DFT results

## Cs$_2$Na$_2$TiTe$_4$ (space group C222, no. 21)
r²SCAN+rVV10 results
calculated least direct gap: 1.52 eV
calculated band gap with spin-orbit coupling: 1.49 eV

## K$_2$P$_3$ (space group Fmmm, no. 69)
GW (G0W0@r²SCAN) results
calculated least direct gap: 1.94 eV
quasiparticle weight at valence top: 0.75
quasiparticle weight at conduction bottom: 0.78

## K$_5$NbO$_4$Cl$_2$ (space group Amm2, no. 38)
HSE06 results
calculated least direct gap: 5.39 eV
calculated band gap with spin-orbit coupling: 5.35 eV

## cubic SrF2 (space group Fm-3m)
GW (G0W0@r²SCAN) results
calculated least direct gap: 11.20 eV
quasiparticle weight at valence top: 0.81
quasiparticle weight at conduction bottom: 0.90
calculated band gap with spin-orbit coupling: 11.09 eV
calculated least direct gap with spin-orbit coupling: 11.17 eV

## Na$_3$Sc$_3$GeO$_8$ (space group R$\bar{3}$m, no. 166)
HSE06 results
calculated least direct gap: 4.69 eV
calculated band gap with spin-orbit coupling: 4.67 eV

## Sr$_3$PbSe$_4$ (space group Pmmm, no. 47)
HSE06 results
calculated least direct gap: 2.62 eV
calculated band gap with spin-orbit coupling: 1.98 eV
calculated least direct gap with spin-orbit coupling: 1.98 eV

## CdPuO$_4$ (space group Cmmm, no. 65)
HSE06 results
calculated least direct gap: 2.41 eV

## Ga2PaCl8 (space group C2/m)
HSE06 results
calculated least direct gap: 3.07 eV